Task: estimate the optB88-vdW result for the (110) facet of Cd2SPo (space group I-42d) (4.4 Å slab).
Answer: E_vac − E_CBM 3.43 eV

Task: estimate the DFT-PBEsol result for ordered In0.8Al0.2N (space group I-4m2).
Answer: shear modulus (VRH average) 61.10 GPa, isotropic Young's modulus in the Voigt–Reuss–Hill (VRH) scheme 161.0 GPa, C11 249.7 GPa, C12 67.25 GPa, C13 124.8 GPa and C33 188.8 GPa

Q: What does DFT-r2SCAN give for substitutional Sc on the Zr site in ZrCuGe (space group Pnma) (site fraction 1/8)?
A: The a is 6.555 angstrom, the unit-cell parameter b is 4.003 angstrom, the length of lattice vector c is 7.373 angstrom, the mean dopant–neighbour distance over the 16 closest atoms is 3.073 angstrom and the ΔV/V (per-atom volumes) is 0.061 %.

Q: What does DFT-r2SCAN give for a neutral Sn vacancy in TiNbSn4 (space group I4/mcm) (24-site supercell)?
A: The electronic DOS in a window of about ±0.4 eV centered on the Fermi energy is 0.602 states/eV per atom.

Task: estimate the BLYP result for a (110) surface slab of TiRh8 (≈11-Å-thick layer, film plane {100} in the underlying cubic frame, outermost Rh exchanged for Pd).
Answer: electronic DOS in a window of about ±0.2 eV centered on the Fermi energy 1.092 states/eV per atom

Q: What does rev-vdW-DF2 give for Zn substituting for Ga in Sc2Ni4GaGe3 (space group P-4m2) (1 in 4)?
A: The electronic DOS in a window of about ±0.4 eV centered on the Fermi energy is 0.633 states/eV per atom.

Q: What does BEEF-vdW give for substitutional Mn on the Mo site in MoFe4Pt (space group F-43m) (site fraction 1/4) (remark: doubtful)?
A: The energy of substitution is 0.92 eV.

Q: What does r2SCAN+rVV10 give for the (11-20) surface of NiAgCu3 (space group R3m) (5.2 Å film)?
A: The vacuum work function is 4.36 eV.

Q: What does AM05 give for Y2Sc3 (space group I4/mmm) (remark: doubtful: it includes the strain energy of another functional's geometry)?
A: The formation energy from the elements is 0.06 eV/atom.

Task: estimate the DFT-PBEsol result for AgSbSe (space group Pnma).
Answer: V/N 28.5 Å3/atom

Task: estimate the DFT-HSE06 result for Au substituting for Zn in MgAgZn2 (space group I4/mmm) (1 in 16).
Answer: energy of substitution -0.96 eV

Q: What does MS2 give for Nb substituting for Si in CdI2-type SiS2 (space group P-3m1) (11.1% Nb) (remark: doubtful: the cells may differ in a second way, such as a distortion that only some of them made, so their differences needn't come from the stated change)?
A: The computed max. energy gap near E_F is 0.950 eV and the computed E_LUMO − E_HOMO is 0.000 eV.

Q: What does SevenNet-l3i5 (machine-learned potential) give for the (001) facet of Pt2Ni (space group I41/amd) (11.4 Å slab)?
A: The surface formation energy is 2.13 J/m².

Task: estimate the DFT-r2SCAN result for Pd substituting for Pt (next to 2 Co, 4 Fe, 2 Ni and 4 Pt) in Fe4Co2Pt5Ni5 (space group Amm2) (1 in 10).
Answer: energy of substitution 0.30 eV

Q: What does DFT-PBEsol give for As substituting for V in L10 VIr (space group P4/mmm) (1 in 16)?
A: The energy of substitution is 0.85 eV.

Task: estimate the DFT-PBEsol result for a neutral Ge vacancy in BaPdGe2 (space group R-3m) (52-atom cell).
Answer: electronic DOS in a window of about ±0.4 eV centered on the Fermi energy 0.383 states/eV per atom